Calculated properties

| compound | space group | case | method | remark | result | observed |
|---|---|---|---|---|---|---|
| Rb2BaCl6 | P-1 | - | r2SCAN+rVV10 | - | energy of formation -2.06 eV/atom | - |
| Be2Ge2As3P | C2 | (11-1) surface | r²SCAN | - | surface energy 0.96 J/m2 | - |
| perovskite SmNiO3 | Pnma | - | r²SCAN | 4f moments left out | net moment 0.20 μB/atom | - |
| Hf2TiN3 | P-3m1 | - | r²SCAN | - | volume 10.9 Å³/atom | - |
| MgTi4Co5 | R-3m | (10-14) surface | r²SCAN | - | work function 3.62 eV | - |
| ZnAs2 | I41/amd | - | r2SCAN+rVV10 | - | density 5.31 g/cm³; energy above competing phases 78 meV/atom; cohesive energy 2.72 eV/atom; states at Fermi level 0.25 per eV per atom | ZnAs2 (P21/c): density = 5.08 g/cm³ |
| (11-20)-oriented Cd5Te4S surface | R3m | - | r2SCAN+rVV10 | - | ionization energy 5.61 eV | - |
| Ca2FePdO6 | P21/c | - | r²SCAN | - | net moment 0.00 μB/atom | - |
| antifluorite Mg2C | - | - | diffusion Monte Carlo on cohesion (with LDA's fixed nodes, against r2SCAN) | - | correction by diffusion Monte Carlo to the cohesive energy -0.13 eV per atom | - |
| (013)-oriented MoMnP surface | Pnma | - | r²SCAN | - | work function 4.08 eV | - |
| LaCu7O12 | Im-3 | - | r2SCAN+U | - | shear modulus 96 GPa; Young's modulus 249 GPa | - |
| GaTiN2 | P4/mmm | - | the RPA on formation and cohesion (on r2SCAN's orbitals) | - | cohesive energy by the RPA 5.02 eV per atom | - |
| BiMoO4 | Cmcm | - | the RPA on formation and cohesion (on r2SCAN's orbitals) | - | cohesive energy by the RPA 4.84 eV per atom; formation energy by the RPA -1.72 eV per atom | - |
| Mg3Rh5B2 | P4/mbm | - | r²SCAN | - | net moment 0.00 μB/atom | - |
| La4Au2O | I4/mmm | - | r²SCAN | - | bulk modulus 72 GPa | - |
| NdAlGe | I41md | - | r²SCAN | - | volume 22.3 Å³/atom | - |
| (10-1)-oriented Ca5P8 surface | C2/m | - | r²SCAN | - | surface energy 0.66 J/m2 | - |
| Li2Ni3F8 | P4332 | couplings: orders-hse06, transition: Curie, tesla: 5 | HSE06 fit to orders, Monte Carlo | - | Curie temperature by the fit to orders in HSE06 4 K | - |
| KSbS2 | C2/c | - | r²SCAN | - | bulk modulus 19 GPa | - |
| Hg3Te2S | P3m1 | - | HSE | - | calculated band gap 0.00 eV | - |
| (121)-oriented Ta2CoB2 surface | Immm | - | r²SCAN | - | surface energy 3.50 J/m2 | - |
| ZnBe3Se4 | P-43m | - | r²SCAN | - | energy of formation -0.89 eV/atom | - |
| (100)-oriented InGa7As8 surface | F-43m | - | r²SCAN | - | surface energy 0.89 J/m2 | - |
| Mg3ZnS4 | P-43m | - | r2SCAN+rVV10 | - | volume 21.7 Å³/atom | - |